DFT results

NiAg2Sn3 intermetallic in No. 156
functional: SCAN
calculated Eg: 0.0 eV